First-principles data

formula & space group & system & theory & remark & HSE06 electron DOS mass [mₑ] \\
\hline
calcite-type GaBO3 & R-3c & - & HSE06 with spin-orbit coupling where it matters, at 300 K & - & 0.67 \\
AlInO$_{3}$ & P6$_{3}$/mmc, #194 & - & HSE06 with spin-orbit coupling where it matters, at 300 K & - & 0.30 \\
magnetoplumbite-type Ga$_{12}$SrO$_{19}$ & - & - & HSE06 with spin-orbit coupling where it matters, at 300 K & - & 0.29 \\
NaCl-type RaO & - & - & HSE06 with spin-orbit coupling where it matters, at 300 K & - & 1.14 \\
Y$_{2}$Ge$_{3}$O$_{9}$ & P6$_{3}$/m, #176 & carriers: electrons & HSE06 with spin-orbit coupling where it matters, at 300 K & - & 0.45 \\
delafossite AgScO2 & R-3m & - & HSE06 with spin-orbit coupling where it matters, at 300 K & - & 0.77 \\
Sn$_{3}$Sc$_{4}$O$_{12}$ & P$\bar{1}$, #2 & carriers: electrons & HSE06 with spin-orbit coupling where it matters, at 300 K & - & 0.49 \\
Al2Ge3O9 & P-1 & carriers: electrons & HSE06 with spin-orbit coupling where it matters, at 300 K & - & 0.35 \\
Ga2TaSbO8 & Imm2 & - & HSE06 with spin-orbit coupling where it matters, at 300 K & - & 0.43 \\
BaSi4O9 & Ama2 & carriers: electrons & HSE06 with spin-orbit coupling where it matters, at 300 K & - & 0.49 \\
Li2GdScNb20O32 & P1 & carriers: electrons & HSE06 with spin-orbit coupling where it matters, at 300 K & without spin-orbit coupling & 5.87 \\
Nd2Bi2Ti3O12 & Aea2 & - & HSE06 with spin-orbit coupling where it matters, at 300 K & without spin-orbit coupling & 1.25 \\
MgBa$_{2}$Ge$_{2}$O$_{7}$ & P$\bar{4}$2$_{1}$m, #113 & carriers: electrons & HSE06 with spin-orbit coupling where it matters, at 300 K & - & 0.42 \\
MgCdBe2S4 & Pc & carriers: electrons & HSE06 with spin-orbit coupling where it matters, at 300 K & - & 0.33 \\
spinel Ga$_{2}$MgO$_{4}$ & Fd$\bar{3}$m, #227 & - & HSE06 with spin-orbit coupling where it matters, at 300 K & - & 0.31 \\
α-Ga2O3 & R-3c & - & HSE06 with spin-orbit coupling where it matters, at 300 K & - & 0.26 \\